First-principles data

| formula | system | method | remark | shift of the vacuum level by the adsorbate (relative to the adsorbate-free surface) [eV] |
|---|---|---|---|---|
| fluorinated monoclinic HfO2(-111) surface (18.3 F/nm²) | intact adsorbed SiMe3(NMe2), surface coverage 0.76 nm⁻² | r2SCAN on r2SCAN+rVV10 geometries | the surface is metastable, as it has a lower form; a bond of the surface opens | -2.15 |
| a-SiO2 (4.1 OH/nm²) | reacted MeCHO (inserted into a surface Si-O bond), surface coverage 0.69 nm⁻² | r2SCAN on r2SCAN+rVV10 geometries | one small patch, and a learned potential made the glass; the surface is metastable, as it has a lower form; other products may be lower | -0.15 |
| amorphous Al2O3 with 7.2 OH per nm² | intact adsorbed GeCl4, coverage 0.90 per nm² | r2SCAN on r2SCAN+rVV10 geometries | one small patch, and a learned potential made the glass; the surface is metastable, as it has a lower form; a bond of the surface opens | 0.67 |
| β-Si3N4(0001) surface with 6.0 NH2 and 6.0 NH groups per nm² | intact adsorbed SiH2I2, surface coverage 0.67 nm⁻² | r2SCAN on r2SCAN+rVV10 geometries | - | 1.62 |
| bare β-Ga2O3(010) | reacted EtSH (split into C2H5S (on Ga) and H (on O)), coverage 0.73 per nm² | r2SCAN on r2SCAN+rVV10 geometries | the surface is metastable, as it has a lower form; other products may be lower | -0.64 |
| pristine p(2×2)-reconstructed Si(100) with buckled dimers | intact adsorbed HfI4, surface coverage 0.85 nm⁻² | r2SCAN on r2SCAN+rVV10 geometries | - | 0.24 |
| AlN(0001), with OH on three in four of the top Al atoms and H2O on the rest | intact adsorbed HfCl4, coverage 1.00 per nm² | r2SCAN on r2SCAN+rVV10 geometries | the slab has an unscreened polarization field; the surface is metastable, as it has a lower form; at best metastable, as a reacted form is lower; a bond of the surface opens | 1.95 |
| OH-covered 4H-SiC (0001) face (one OH per topmost silicon atom) | reacted 1,3-dimethylimidazol-2-ylidene (turned into C5H9N2 (with H from the slab, with no bond to the surface)), surface coverage 1.02 nm⁻² | r2SCAN on r2SCAN+rVV10 geometries | an idealized termination; other products may be lower | -2.16 |
| hydroxylated wurtzite ZnO(0001), with 5.6 bridging OH per nm² | adsorbed product of the step OH* + MeSO3H → O3SMe* + H2O, coverage 0.92 per nm² | r2SCAN on r2SCAN+rVV10 geometries | the slab has an unscreened polarization field; the product may have lower forms | 0.38 |
| adsorbate-free Y2O3(111) in the bixbyite structure | reacted MoO2Cl2 (split into ClMoO2 (on O and Y) and Cl (on Y)), surface coverage 0.52 nm⁻² | r2SCAN on r2SCAN+rVV10 geometries | other products may be lower | 0.90 |
| pristine am-InGaZnO4 surface | intact adsorbed RuO4, surface coverage 0.86 nm⁻² | r2SCAN on r2SCAN+rVV10 geometries | one small patch, and a learned potential made the glass | -0.15 |
| Si0.5Ge0.5(100)-2×1 with 1 ML of H (one on every dimer atom) | reacted tBuCOOH (turned into C5H11O2 (with H from the slab, on Si)), surface coverage 0.82 nm⁻² | r2SCAN on r2SCAN+rVV10 geometries | one random arrangement of the alloy; other products may be lower | -0.30 |